At the HSE06 level, the (11-20) face of GaAl4P2As3 (R3m) (7.9 Å thick film) shows a calculated Eg^dir of 2.136 eV.